Simulation summary

Within ωB97M-V (PySCF, basis: jul-cc-pV(5+d)Z), H2FSi-OH (g) is found to have an E(products) − E(reactants) for reaction with one F atom of -1.152 eV.